First-principles data

CdZnTe2 (P3m1), +1% biaxial strain parallel to (0001) by PBE => V/N 33 Å3/atom